Simulation summary

Calculations on Ba3Ga3Ge2SbO14 (P321) with TPSS (remark: doubtful: it includes the strain energy of another functional's geometry) yield an E_form of -2.18 eV per atom.

Calculations on Ba2Cd3Ge (R-3m) with DFT-HSE06 yield a C33 of 50.76 GPa, a C44 of 18.88 GPa, a polycrystalline Poisson's ratio ν (Hill average) of 0.275, a vL (polycrystal) of 3.031 km s⁻¹, a polycrystalline transverse sound velocity of 1.690 km s⁻¹ and a Debye temperature derived from elastic moduli of 182.4 K.

Calculations on Ti8CN (Fm-3m) with DFT-PBEsol yield an E_form of -0.57 eV per atom.

Calculations on Sn3Ge3N8 (R-3m) with DFT-PBEsol yield a theoretical direct gap Eg,dir of 0.941 eV.

With DFT-r2SCAN, we obtain for 8H-carborundum (+1.5% uniaxial strain along [0001]) a frequency of the lowest Γ-point optical mode (negative values denote imaginary frequencies) of 114.3 cm⁻¹, a lattice thermal conductivity (κxx + κyy + κzz)/3 at 300 K of 317.3 W m⁻¹ K⁻¹, a basal-plane (⊥ c) lattice thermal conductivity at T = 300 K of 355.3 W m⁻¹ K⁻¹, a phonon thermal conductivity along the c-axis at 300 K of 241.3 W m⁻¹ K⁻¹ and an average κL at 300 K (isotopically pure) of 357.3 W m⁻¹ K⁻¹. In the lab, unstrained SiC (4H, P63mc) shows a thermal conductivity of 345 W/(m K) (single crystal, along c, 300 K, semi-insulating). In the lab, unstrained SiC (6H, P63mc) shows a thermal conductivity of 490 W/(m K) (single crystal, in the basal plane, 300 K, high purity). In the lab, unstrained SiC (α, P63mc) shows a thermal conductivity of 490 W/(m K) (300 K).

Calculations on tetragonal yttrium dicarbide (I4/mmm) (+1% uniaxial strain along [110]) with CHGNet 0.3.0 (machine-learned potential) (remark: without LO-TO splitting) yield an ω_max(Γ) of 1642 cm⁻¹.

With HSE06+D3(BJ), we obtain for ZnAsSe2S (P-1) (on the lattice of ZnPSe2S) (remark: without LO-TO splitting) an ω_max(Γ) of 442 cm⁻¹.

Calculations on Mg2SnGeSe6 (R3) with DFT-HSE06 yield a theoretical band gap Eg of 0.68 eV.

Calculations on CuNbO3 (C2/m) (-2% biaxial strain in the (001) plane) with r²SCAN+rVV10+SOC yield an energy difference ΔE with respect to the unstrained lattice of 4.188 meV/atom and a mean in-plane stress (negative in compression) of -2.658 GPa.

With DFT-r2SCAN, we obtain for LuAl3O6 (R3) a static dielectric constant of 12.4.

Calculations on Cu2CdSnS2Se2 (C2) with DFT-PBEsol yield a GH of 23.38 GPa, a polycrystalline Young's modulus (Hill) of 62.97 GPa, a polycrystalline Poisson's ratio ν (Hill average) of 0.347, a vL (polycrystal) of 4.292 km s⁻¹, a polycrystalline transverse sound velocity of 2.080 km s⁻¹ and a Debye temperature derived from elastic moduli of 247.3 K.

Calculations on BaIrRhO6 (P312) (-0.5% uniaxial strain along [0001]) with HISS+SOC (remark: doubtful) yield a theoretical band gap Eg of 0.32 eV.